Simulation summary

Q³ α-cristobalite SiO₂(101) surface (4.9 SiOH nm⁻²), band of the Si-O stretch of OH bonded to Si (one mode per cell) at the reacting site after the step O-SiMe3* + GaMe3 → O-GaMe2* + SiMe4 (earlier: SiMe3(NMe2) binds at O-H and loses NMe2 as HNMe2), computational cell 1.6 nm² in area by PBEsol (remark: such values missed their lab check in r2SCAN+rVV10; the product may have lower forms) → harmonic wavenumber 901 cm-1